amorphous In2O3, In atom (bonded to 5 O; to 6 O without the defect; 3.84 Å from the defect) at interstitial H (charge +1; as a hydroxyl; nearest metals In at 2.4 Å, In at 2.4 Å, In at 2.5 Å, In at 2.7 Å and In at 3.5 Å) | r2SCAN (remark: not checked against measurements; a learned potential made the glass; the structure isn't a minimum in HSE06; without the cell's charged background, about 0.2 eV higher per unit of positive charge; with the core hole its sign may differ) | initial-state In 1s binding-energy shift (relative to its element's mean in the defect-free film) 0.25 eV | initial-state In 1s binding-energy shift (relative to the same atom without the defect) 0.30 eV
indium zinc oxide (amorphous, 2 In per 1 Zn), In atom (bonded to 6 O; 3.66 Å from the defect) at interstitial H (charge -1; as a hydroxyl; nearest metals Zn at 2.5 Å, In at 2.5 Å, Zn at 2.5 Å, In at 2.9 Å and Zn at 3.1 Å) | r2SCAN (remark: not checked against measurements; a learned potential made the glass; it may ionize in a larger cell; metals trap two of the electrons, and in HSE06 such forms are almost never as stable as charge +1; without the cell's charged background, about 0.2 eV higher per unit of positive charge; with the core hole its sign may differ) | initial-state In 1s binding-energy shift (relative to its element's mean in the defect-free film) 0.20 eV | initial-state In 1s binding-energy shift (relative to the same atom without the defect) 0.25 eV